We ran RPBE//rev-vdW-DF2 on Ta(CH<sub>3</sub>O)<sub>5</sub>* → Ta(CH<sub>3</sub>O)<sub>4</sub>* + CH<sub>3</sub>O* on Al-terminated Al<sub>3</sub>Ta(110) (remark: no saddle, as the path falls straight to the products) and found that its energy of the highest point on the proposed path relative to the adsorbed reactant is 0.75 eV and its maximum energy along the proposed reaction path, relative to the gas-phase reactant is -0.62 eV.
When the Cl detachment step Al(CH<sub>3</sub>CH(CH<sub>2</sub>)CH<sub>3</sub>)3Cl(ad) → Al(CH<sub>3</sub>CH(CH<sub>2</sub>)CH<sub>3</sub>)3(ad) + Cl(ad) on the Al-terminated theta-CuAl<sub>2</sub>(001) slab is calculated with rev-vdW-DF2 (remark: this method missed its lab check; no saddle was found on the path), the energy of the highest point on the proposed path relative to the adsorbed reactant is 0.51 eV.
When the reaction Ni(acac)2* → Ni(acac)* + acac* on Al/Ni-terminated NiAl(110) (acac: acetylacetonate) is calculated with RPBE//rev-vdW-DF2 (remark: no saddle was found on the path), the energy of the highest point on the proposed path relative to the adsorbed reactant is 0.38 eV and the maximum energy along the proposed reaction path, relative to the gas-phase reactant is 0.45 eV.
We ran optB88-vdW//rev-vdW-DF2 on the decomposition of surface-bound MoOI<sub>2</sub> to surface-bound MoOI and I on Mo(110) with 10.7 coadsorbed O atoms per nm² (lateral cell area: 1.12 nm²) (remark: the same calculation in rev-vdW-DF2 missed its lab check on clean surfaces' barriers; the layer rearranges into a higher form than its reference, and a lower one may exist; an adsorbed state may be short-lived; the layer has a lower arrangement that the search missed; the barrier may be too high, as the path starts above the reactants' lowest state; no saddle, and the path may rise further) and found that its energy of the highest point on the proposed path relative to the adsorbed reactant is 1.88 eV.
We ran optB88-vdW//rev-vdW-DF2 on Al(CH<sub>3</sub>)<sub>3</sub>* → Al(CH<sub>3</sub>)<sub>2</sub>* + CH<sub>3</sub>* on Al-terminated Al<sub>3</sub>Ti(110) (remark: the same calculation in rev-vdW-DF2 missed its lab check; no saddle, as the path falls straight to the products; further bonds break past the saddle; the top lies below the separated reactants or products) and found that its energy of the highest point on the proposed path relative to the adsorbed reactant is -0.07 eV and its maximum energy along the proposed reaction path, relative to the gas-phase reactant is -0.96 eV.
We ran optB88-vdW//rev-vdW-DF2 on the reaction Mo(Cp)* → Mo* + (Cp)* on Mo/N-terminated β-Mo2N(001) (remark: the same calculation in rev-vdW-DF2 missed its lab check; no saddle, and the path may rise further) and found that its energy of the highest point on the proposed path relative to the adsorbed reactant is 1.07 eV.
When the splitting of adsorbed Ta(NH<sub>2</sub>)I<sub>3</sub> into adsorbed Ta(NH)I<sub>3</sub> and one hydrogen adatom on the nitrogen-terminated (10-11) plane of epsilon-phase TaN is calculated with RPBE//rev-vdW-DF2 (remark: the barrier may be far too high, as the path may not begin at the reactant's lowest pose; no saddle was found on the path; a reactant or product has no intact minimum; further bonds break past the saddle), the energy of the highest point on the proposed path relative to the adsorbed reactant is 0.66 eV.
When the reaction SiClI2* → SiI2* + Cl* on Si-terminated tetragonal WSi2(112) is calculated with RPBE//rev-vdW-DF2 (remark: no saddle was found on the path), the energy of the highest point on the proposed path relative to the adsorbed reactant is 0.49 eV.